First-principles data

Q: What does DFT-PBEsol give for BaRuIrGe2 (I-4m2)?
A: The bulk resistivity at room temperature is 21.5 uOhm cm.

Q: What does DFT-PBEsol give for TaNiB4 (Cmmm)?
A: The bulk resistivity at room temperature is 49.0 uOhm cm.

Task: estimate the DFT-r2SCAN result for Y3LiCu2 (P4/mmm).
Answer: bulk resistivity at room temperature 32.7 uOhm cm

Q: What does DFT-r2SCAN give for TiPtZn (P4mm)?
A: The bulk resistivity at room temperature is 39.7 uOhm cm.

Q: What does DFT-PBEsol give for Pt2CuAl2 (P3m1)?
A: The bulk resistivity at room temperature is 14.9 uOhm cm.

Q: What does DFT-r2SCAN give for YPd (Cmcm)?
A: The bulk resistivity at room temperature is 15.6 uOhm cm.

Task: estimate the DFT-r2SCAN result for CoNiB2 (Amm2) (at 12 GPa).
Answer: bulk resistivity at room temperature 13.0 uOhm cm

Q: What does DFT-PBEsol give for Rh3Ga (Pm-3m)?
A: The bulk resistivity at room temperature is 28.6 uOhm cm.

Task: estimate the DFT-r2SCAN result for HfPdCoSi2 (I-4m2).
Answer: bulk resistivity at room temperature 22.6 uOhm cm

Task: estimate the DFT-r2SCAN result for TaMo (Imma).
Answer: bulk resistivity at room temperature 6.8 uOhm cm

Q: What does DFT-r2SCAN give for MgAgSb (F-43m)?
A: The bulk resistivity at room temperature is 34.6 uOhm cm.

Q: What does DFT-PBEsol give for WVSiN (Pmm2)?
A: The bulk resistivity at room temperature is 48.0 uOhm cm.

Task: estimate the DFT-r2SCAN result for MgCuAl (Imma).
Answer: bulk resistivity at room temperature 6.1 uOhm cm

When unstrained Sn (β (white tin), I41/amd) is measured, the resistivity is 11 μΩ cm (273 K).
Q: What does DFT-r2SCAN give for beta-Sn (I41/amd) (-3.6% uniaxial strain along [100], other dimensions held)?
A: The bulk resistivity at room temperature is 9.8 uOhm cm.

Q: What does DFT-PBEsol give for SrAu2In (R-3m)?
A: The bulk resistivity at room temperature is 16.7 uOhm cm.

Q: What does DFT-PBEsol give for Cu2IrAg (Pmmm)?
A: The bulk resistivity at room temperature is 16.7 uOhm cm.